compound, case, theory, remark, "mean adsorption energy per O atom (O taken from gaseous H2O minus H2, negative if exothermic) [eV]"
layer of atomic O on the Mo/Si-terminated tetragonal MoSi2(110) surface, oxygen coverage 9.3 nm⁻², RPBE on rescaled rev-vdW-DF2 geometries, the same calculation in rev-vdW-DF2 missed its lab check on pure metals, -0.39
layer of atomic O on the TiN(100) surface, oxygen coverage 5.6 nm⁻², r2SCAN+rVV10 on rescaled rev-vdW-DF2 geometries, "the same calculation in rev-vdW-DF2 missed its lab check on pure metals; metastable, as a structure with a displaced host atom lies lower", -0.24